Compound	Space group	Functional	Bulk modulus [GPa]	observed
Cs3KNa8(BO3)4	Pmm2	r²SCAN	54	-
Ni2V3Si	Fd-3m, no. 227	r²SCAN	199	-
AlHf3N	Cmcm, no. 63	r²SCAN	163	AlHf3N (phase not stated): bulk modulus = 149 GPa (ceramic)
Ta2Nb2Ni2Pt3	Cmmm	r²SCAN	250	-